DFT results

Calculations on the tetragonal (P42/nmc) phase of ZrO₂ doped with In on 6.25% of cation sites, with 1.56% of the O sites vacant for charge compensation (polar-phase (111) in-plane lattice, ε∥ = +2%, this phase in its lowest-energy epitaxial orientation, single quasirandom Zr₃₀In₂O₆₃ supercell) with HSE06 on r2SCAN+rVV10 geometries (remark: the same calculation in r2SCAN+rVV10 missed its lab check; the tetragonal cell is distorted, and is tetragonal only on average) yield a relative energy with respect to the ferroelectric Pca2_1 film of 0.9 meV per formula unit.

Calculations on a Zn atom (bonded to 3 O at 1.89 to 1.97 Å) in amorphous indium zinc oxide with an atomic In:Zn ratio of 1:5 (sample 6, generated by quenching, no defect introduced) with HSE06 on r2SCAN geometries (remark: such values missed their lab check; a learned potential made the glass) yield a C_Q(⁶⁷Zn) of 45.2 MHz.